DFT results

DFT-LDA run on TaWN2 (P3m1) finished: DOS near EF (about ±0.4 eV) = 0.626 states/eV per atom